Computed values

At the r²SCAN+rVV10 level, Bi4Zn3NiSc in Pm shows an E_form of -0.2 eV atom⁻¹.